DFT results

When Zr substituting for Ca in Ca2AgCu3Sn4 (C222) (1 in 6) is calculated with v2-sregTM, the D(E) averaged from about 0.4 eV below to about 0.4 eV above E<sub>F</sub> is 0.369 states/eV per atom. We ran r2SCAN+SOC on Hf4Zr3C7 (R3m) and found that its D(E) averaged from about 0.4 eV below to about 0.4 eV above E<sub>F</sub> is 0.130 states/eV per atom. We ran LDA on PdNi<sub>7</sub> (R-3m) and found that its D(E) averaged from about 0.4 eV below to about 0.4 eV above E<sub>F</sub> is 1.603 states/eV per atom, its spin polarization around the Fermi energy is -58.16 % and its maximum local spin moment is 0.650 μ_B. We ran r2SCAN-L on TiTaC<sub>2</sub> (I4<sub>1</sub>/amd) and found that its D(E) averaged from about 0.4 eV below to about 0.4 eV above E<sub>F</sub> is 0.283 states/eV per atom.